formula & space group & case & method & density of electronic states g(E) within roughly 0.4 eV on either side of the Fermi level [states/eV per atom] \\
\hline
Sn$_2$Co & I4/mcm & - & BLYP & 0.526 \\
bcc Nb & - & neutral H in an interstitial position, supercell of 32 atoms & GGA-PBEsol & 1.271 \\
PbGe & F-43m & neutral Ge vacancy, supercell of 32 atoms & GGA-PBE & 0.368 \\
rhombohedral Sb & R-3m & neutral H in an interstitial position, supercell of 32 atoms & GGA-PBEsol & 0.280 \\
ordered PtS$_{0.5}$Se$_{1.5}$ & Pm & Sb incorporated on the Pt sublattice (next to 2 S and 4 Se), 1 out of 8 & GGA-PBE & 0.254 \\
NbTaSSe$_3$ & P3m1 & neutral Nb vacancy, supercell of 24 atoms & PBE+D3(BJ) & 0.580 \\
TaN & P-6m2 & Nb incorporated on the Ta sublattice, biaxial ε$_∥$ = -2.4% on (0001), doping level 1/18 & r²SCAN+SOC & 0.030 \\
FeB-type HfSi & - & - & RPBE & 0.295 \\